Simulation summary

| Compound | Case | Method | Remark | Result |
|---|---|---|---|---|
| Mo(321) with adsorbed C2H6 | - | RPBE//rev-vdW-DF2 | the same calculation in rev-vdW-DF2 missed its lab check | adsorption energy (negative if bound) 0.14 eV; formation energy (against CH4(g) and H2(g)) 0.97 eV |
| atomic F adsorbed on Si(111), with one OH on each top Si atom | adsorbate density 0.87 nm^-2 | rev-vdW-DF2//r2SCAN+rVV10 | not checked against measurements; an idealized termination; a bond of the surface opens | adsorption energy (negative if bound) -3.90 eV; adsorption energy (against half a free F2 molecule) -2.73 eV |
| NbF5 on the (101) face of low-cristobalite SiO2 bearing 4.9 single silanol groups per nm² | associative (non-dissociative) adsorption at 0.61 nm⁻² | r2SCAN+rVV10 | this method missed its lab check; counts from the monomer, though the vapour can be largely dimers | adsorption energy (negative if bound) -1.23 eV |
| Cr(CO)6 adsorbate on a fluorinated m-HfO2(-111) slab, 18.3 F atoms/nm² | associative (non-dissociative) adsorption at 0.76 nm⁻² | HSE06-D3//r2SCAN+rVV10 | not checked against measurements; the surface is metastable, as it has a lower form; a bond of the surface opens | adsorption energy (negative if bound) -0.76 eV |